Computed values

Crystal & Symmetry & Method & Theoretical bandgap energy [eV] \\
\hline
In$_4$AlGaPAs$_5$ & Cm & HSE06@PBE & 0.82 \\